gaseous V(NMe2)3, name: tris(dimethylamido)vanadium
functional: binary-encounter-Bethe (BEB) theory on G0W0 levels//ωB97X-D3(BJ)
remark: not checked against measurements
electron-impact ionization rate coefficient (Maxwellian electrons, kT = 2 eV): 1.6e-15 m³/s
electron-impact ionization rate coefficient (Maxwellian electrons, kT = 3 eV): 9.4e-15 m³/s
electron-impact ionization rate coefficient (Maxwellian electrons, kT = 5 eV): 5e-14 m³/s
electron-impact ionization rate coefficient (Maxwellian electrons, kT = 10 eV): 2.3e-13 m³/s

gaseous GaMe(vinyl), name: methyl(vinyl)gallium
functional: binary-encounter-Bethe (BEB) theory on G0W0 levels//ωB97X-D3(BJ)
remark: not checked against measurements
electron-impact ionization rate coefficient (Maxwellian electrons, kT = 2 eV): 6.7e-16 m³/s
electron-impact ionization rate coefficient (Maxwellian electrons, kT = 3 eV): 4e-15 m³/s
electron-impact ionization rate coefficient (Maxwellian electrons, kT = 5 eV): 2.1e-14 m³/s
electron-impact ionization rate coefficient (Maxwellian electrons, kT = 10 eV): 9.4e-14 m³/s

gaseous NbS, name: niobium monosulfide
functional: binary-encounter-Bethe (BEB) theory on G0W0 levels//ωB97X-D3(BJ)
remark: not checked against measurements
electron-impact ionization rate coefficient (Maxwellian electrons, kT = 2 eV): 1.5e-15 m³/s
electron-impact ionization rate coefficient (Maxwellian electrons, kT = 3 eV): 7.8e-15 m³/s
electron-impact ionization rate coefficient (Maxwellian electrons, kT = 5 eV): 3.4e-14 m³/s
electron-impact ionization rate coefficient (Maxwellian electrons, kT = 10 eV): 1.2e-13 m³/s

gaseous Hf(SiH3)(OMe)3, name: trimethoxo(silyl)hafnium
functional: binary-encounter-Bethe (BEB) theory on G0W0 levels//ωB97X-D3(BJ)
remark: not checked against measurements
electron-impact ionization rate coefficient (Maxwellian electrons, kT = 2 eV): 7.8e-16 m³/s
electron-impact ionization rate coefficient (Maxwellian electrons, kT = 3 eV): 5.8e-15 m³/s
electron-impact ionization rate coefficient (Maxwellian electrons, kT = 5 eV): 3.5e-14 m³/s
electron-impact ionization rate coefficient (Maxwellian electrons, kT = 10 eV): 1.7e-13 m³/s